Calculated properties

Ta$_{3}$Ti$_{4}$Al$_{3}$Ca$_{10}$Si$_{10}$O$_{50}$ (P$\bar{1}$) by r²SCAN shifted to the HSE06 gap → principal refractive index at 589 nm (41° from a) 1.84, n at 589 nm along the indicatrix axis 42° from the crystallographic c axis 1.86, index of refraction at 589 nm along a principal axis tilted 7° from b 1.96
IrAgZn$_{2}$ intermetallic (P4/mmm) by r2SCAN meta-GGA → volume per atom 14.5 Å^3/atom